Calculated properties

* zinc blende BeO with Zn on 25% of the cation sites, stress-free, one quasi-random Be36Zn12O48 cell: HSE06 on r2SCAN+rVV10 geometries (remark: not checked against measurements) energy difference from the wurtzite phase, E − E_wurtzite 20.5 meV per formula unit
* Ni(Me-amd)2 adsorbed on Al-terminated Ni2Al3(10-11), Me-amd: N,N'-dimethylacetamidinate: detailed balance with unit sticking on rev-vdW-DF2 (remark: this method missed its lab check on binding energies; some starts fell apart, so it may be short-lived) base-10 logarithm of the desorption rate constant in s⁻¹ at 200 °C -35.3, base-10 logarithm of the desorption rate constant in s⁻¹ at 300 °C -25.4, base-10 logarithm of the desorption rate constant in s⁻¹ at 400 °C -18.4
* Al vacancy close to the SiO2/Al0.25Ga0.75N interface for the two polar orientations of Al0.25Ga0.75N, in Al0.25Ga0.75N, 3.9 Å from interface 2 (Al0.25Ga0.75N (000-1), N face, against SiO2), 4 N neighbours: r2SCAN (remark: one site in one model; shallow levels aren't counted; the defect moves or rebonds away from this site) stable charge state at the VBM of Al0.25Ga0.75N 3 e, equilibrium charge state with E_F at the conduction band edge of Al0.25Ga0.75N -3 e
* HZO (#7), La(Zr)-F(O) complex, ordered alloy, lowest-energy configuration for each charge state: HSE06 (remark: not checked against measurements) lowest eigenvalue of the elastic dipole tensor in charge state 0 (positive for lattice expansion) 14.9 eV, intermediate principal elastic dipole component, charge 0 (sign convention: positive = expansive) 16.1 eV, largest eigenvalue of the defect force-dipole tensor at charge 0 (positive when the defect expands the lattice) 23.7 eV
* silicon carbide (#216), Cr_Si at the Si core of the 90° Shockley partial dislocation, Burgers vector 1/6⟨112⟩, line along ⟨110⟩, glide plane (111), core structure: glide set, with the double-period reconstruction, one defect per 12.3 Å of line: HSE06 on r2SCAN geometries (remark: the same calculation in r2SCAN missed its lab check in Si) defect–dislocation interaction energy at E_F = E_g/2 above the VBM, attraction counted as positive, charge +1 at the core and 0 in bulk 1.19 eV, binding energy to the dislocation in charge state +1 (positive = attractive) 2.18 eV, binding energy to the dislocation in charge state 0 (positive = attractive) 0.57 eV
* CHCHNH2 on Co/Si-terminated CoSi2(110): r2SCAN+rVV10//rev-vdW-DF2 (remark: the same calculation in rev-vdW-DF2 missed its lab check) formation energy (gas-phase references: CH4, NH3, H2) 1.62 eV
* free-standing ZrO2 slab (parent phase: polar orthorhombic Pca21, orientation: (111), cation layers: 6), polar axis c, 1 × (OH⁻ on +P face, H⁺ on −P face) per 46 Å² cell, 2 La on Zr sites and 1 O vacancy per cell, dopants in the outermost cation plane on the negative side: one-shot HSE06 on r2SCAN+rVV10 orbitals and geometries (remark: the same calculation in r2SCAN+rVV10 missed its lab check; includes a lasting rearrangement of the host; the doped film is only metastable with the dopants in the middle) E_seg vs. slab center (negative favors segregation) -1.031 eV per La
* amorphous indium-gallium oxide (2:1 In:Ga), O atom (bonded to 3 In and 1 Ga; 3.24 Å from the defect) at an O vacancy holding one H (charge +1; as H on metal; the missing O was bonded to 2 In and 2 Ga; nearest metals Ga at 1.8 Å, In at 2.2 Å, Ga at 2.3 Å, In at 2.4 Å and Ga at 3.4 Å): r2SCAN (remark: such values missed their lab check; a learned potential made the glass; the structure isn't a minimum in HSE06) ¹⁷O quadrupole coupling C_Q (eQV_zz/h) 3.22 MHz, quadrupolar asymmetry parameter η_Q 0.74
* HCHO* → HCO* + H* on Ir(111) at an hfac precoverage of 1.9 nm⁻², 1.61 nm² cell, hfac: hexafluoroacetylacetonate: rev-vdW-DF2 (remark: this method missed its lab check on clean surfaces' barriers; the saddle is mainly another motion than the bond's breaking; the clean surface's cell may differ in width; the clean surface's value is doubtful) change in transition-state energy from the clean surface, with both energies relative to the gas 0.12 eV
* Co(tmeda)Cl adsorbed on Co(0001), tmeda: tetramethylethylenediamine: RPBE//rev-vdW-DF2 (remark: the same calculation in rev-vdW-DF2 missed its lab check; a pose with a barely broken bond is lower; some starts fell apart, so it may be short-lived) ΔE_form, energy zero set by solid Co and CH4, NH3, HCl and H2 gases 6.97 eV
* the reaction Al(CH3CH(CH2)CH3)3Cl* → Al(CH3CH(CH2)CH3)3* + Cl* on Al/Cu-terminated θ-CuAl2(101): optB88-vdW//rev-vdW-DF2 (remark: this method puts whole depositions too far uphill) energy change of the surface reaction, each species adsorbed on its own -0.15 eV
* clean (111) surface of copper, C atom (bonded to 3 H and Si; one of 3 alike) of intact adsorbed trimethyl(pyrrolidino)silane, θ = 0.67 nm⁻²: r2SCAN+rVV10 shortest C–H bond length 1.09 Å, largest bond length d(C–H) 1.10 Å, d_C-Si 1.86 Å, height z (z = 0 at the top heavy atom of the adsorbate-free surface) 3.1 Å
* B–O bond scission by HF(aq) in the B(OH)2-OSi(OH)3 cluster model of borosilicate glass, 1 extra explicit H2O, etchant concentration 1 mol/L, stepwise via adduct: DLPNO-CCSD(T)/CBS//B3LYP-D4 plus ωB97M-V/SMD solvation (remark: this method missed its lab check; the change with temperature is unreliable) per-bond log10 TST rate (rate in s⁻¹) for 1 M etchant at T = 80 °C 0.4
* HfO2(-111) (monoclinic, clean surface), surface O atom (bonded to 2 Hf, and to C of the adsorbate; 0.1 Å above the adsorbate-free surface's top heavy atom) beside intact adsorbed CoCp(CO)2, θ = 0.76 nm⁻²: HSE06 ΔSCF on r2SCAN+rVV10 geometries (remark: its lab check passed, but had no case like this) binding energy E_b of the oxygen 1s level with respect to the vacuum level of the surface without adsorbates (calibrated to one measured line) 536.63 eV, O 1s core-level shift with respect to the substrate line 1.15 eV
* gaseous Cr(CO)4(OH2), name: aquatetracarbonylchromium: ωB97X-D3(BJ) zero point energy (ZPE) 1.618 eV
* h-boron nitride (#194), V(B)-O(N) complex, at the experimental lattice constants, -1 charge state, C_2v symmetry: r2SCAN average distance between the defect O atom and 2 neighboring B atoms 1.369 Å, total spin magnetic moment 1 μB
* zincblende SiGe, Cu(Si) defect, chemically ordered alloy, total spin moment of 1 μ_B in the 0 charge state and 0 μ_B in the -1 charge state: r2SCAN (remark: the spin is unsure; the carrier changes its orbital on the way; such barriers missed their lab check, and real ones can be far lower) Marcus hole-capture barrier, q = -1 0.25 eV
* silver (111) surface, bare before adsorption, with 4.6 × 10¹⁴ Br atoms/cm² adsorbed, 0.86 nm² surface cell: r2SCAN+rVV10 average Bader charge of added Br at an fcc hollow site, bonded to 3 Ag -0.43 e, mean Br–Ag bond distance for Br adsorbed in an fcc hollow and coordinated to 3 Ag 2.730 Å
* zircon-type hafnium orthosilicate, Fe(i) defect, at the global minimum of its migration energy profile: PBEsol (remark: not checked against measurements) defect relaxation volume for q = 0 6.7 Å³
* gaseous AsMe2(NEtMe), name: (ethylmethylamino)dimethylarsine: ωB97X-D3(BJ) zero point energy (ZPE) 5.064 eV
* WO3 (P21/c), interstitial N, in the growth that favours it most, with chemical potentials relative to the elements of -1.03 eV for N: r2SCAN with HSE06 band edges (remark: a lower state may be missing; an unsure finite-size correction; not checked against measurements) defect formation energy at the valence band maximum (q = +5) -4.58 eV
* near-interfacial O_i defect in an a-HfO2/a-In2O3 stack, distance to interface 1 = 6.9 Å, in a-In2O3, CN(O) = 2 at q = +2, CN(In) = 4 at q = -2: r2SCAN (remark: one site in one model; a metastable level in HSE06; the glass itself may hold the carrier; its depth differs with its charge; the same calculation in HSE06 missed its lab check) (+2/+1) charge transition level above the VBM of amorphous In2O3 0.54 eV, (+1/0) charge transition level above the VBM of amorphous In2O3 0.63 eV, (-1/-2) charge transition level above the VBM of amorphous In2O3 0.63 eV
* α-quartz silicon dioxide, F(i)-Zr(Si) complex, charge 0, spin 1/2, about C1 symmetry, nucleus: Zr with 4 O at 1.91 to 2.16 Å and 1 F at 2.07 Å, part of the defect, 2.16 Å from the atom with the most spin: HSE06 site spin magnetisation (Voronoi-cell integration) -0.009 electrons, PAW-sphere s spin population of the atom -0.003 electrons, d-orbital spin population in the atom's PAW sphere -0.006 electrons
* gas-phase reaction HfCp2Cl2 + Si(NH2)4 → Hf(NH2)Cp2Cl + SiCl(NH2)3, second reactant: a molecular model of an amino group; surface modeled: silicon nitride: PBE0-D3(BJ)//ωB97X-D3(BJ) (remark: not checked against measurements) reaction enthalpy ΔH_r (298 K) 53.5 kJ/mol